HfSn3O8 in C222 | SCAN+rVV10 (remark: doubtful: it includes the strain energy of another functional's geometry) | energy of formation: -2.3 eV per atom
Sc2GeTe4 in C2/m, monoclinic | MACE-MPA-0 (machine-learned potential) | energy of formation: -0.9 eV per atom
NaSnP in R3m, rhombohedral | DFT-PBEsol | energy of formation: -0.3 eV per atom
Y2HfO5 in C2/c, monoclinic | DFT-r2SCAN | energy of formation: -3.8 eV per atom
Zr2SnN in R-3m | DFT (LDA) (remark: doubtful: it includes the strain energy of another functional's geometry) | energy of formation: -1.3 eV per atom
LaHfNi2 in Amm2 | MACE-MPA-0 (machine-learned potential) | energy of formation: -0.3 eV per atom
W2IrRu in I4/mmm, tetragonal | TPSS (remark: doubtful: it includes the strain energy of another functional's geometry) | energy of formation: -0.1 eV per atom
AgZn2GaTe4 in I-42m, tetragonal | DFT-PBEsol | energy of formation: -0.3 eV per atom
HfTiIn in P4/nmm, tetragonal | r2SCAN+SOC | energy of formation: 0.0 eV per atom
HfSi3CGe3 in Pmm2, orthorhombic | DFT-PBEsol | energy of formation: 0.1 eV per atom
RbZnCdBO3Cl2 in R3, rhombohedral | DFT-PBEsol | energy of formation: -1.8 eV per atom
BaPb2Te3 in P-3m1, trigonal | DFT-HSE06 | energy of formation: -1.0 eV per atom
V2CO in R3m, rhombohedral | OFR2 | energy of formation: -1.3 eV per atom
ordered ZnSe0.75Te0.25 in R3m, rhombohedral | DFT (LDA) | energy of formation: -0.6 eV per atom
KAlSiO4 in I-4, tetragonal | SOGGA11 | energy of formation: -2.5 eV per atom [experiment: KAlSiO4 (kaliophilite): formation enthalpy -2121.3 kJ/mol (298 K)]
Bi2Sb4As3Se3 in P-1, triclinic | DFT-r2SCAN | energy of formation: 0.0 eV per atom
Mo3WIr2Cu2 in C222, orthorhombic | r2SCAN+SOC | energy of formation: 0.1 eV per atom
Sc3TiZn4 in P4/mmm, tetragonal | AM05 (remark: doubtful: it includes the strain energy of another functional's geometry) | energy of formation: -0.3 eV per atom
Cs2CdZrO4 in I-4, tetragonal | DFT-r2SCAN | energy of formation: -2.3 eV per atom
Cd4BeTe5 in Imm2, orthorhombic | DFT-PBEsol | energy of formation: -0.4 eV per atom
YScAg3 in Cmcm, orthorhombic | AM05 (remark: doubtful: it includes the strain energy of another functional's geometry) | energy of formation: -0.3 eV per atom
TiSiC2 in R3m, rhombohedral | DFT-PBEsol | energy of formation: -0.1 eV per atom
ordered Sn0.125Ge0.75Si0.125 in P3m1, trigonal | DFT-HSE06 | energy of formation: 0.1 eV per atom
Nb2B in R3m, rhombohedral | MS-B86bl (remark: doubtful: it includes the strain energy of another functional's geometry) | energy of formation: -0.3 eV per atom